DFT results

* C [Fd-3m], W substitutional (W_C), defect charge -1, spin magnetic moment 1 μ_B: PBEsol (remark: rough, as its electronic state depends on the k-points; rough, as its distortion may be an artifact of one k-point; the force constants are rough; sensitive to a small gap between the defect's levels) bond-stretching force constant k between W and its nearest C neighbor 38.1 eV/Å², radial W–C force constant k_r (2nd closest neighbouring C atom) 36.1 eV/Å², W–C stretching force constant for the 3rd to 4th nearest C atoms 32.7 eV/Å²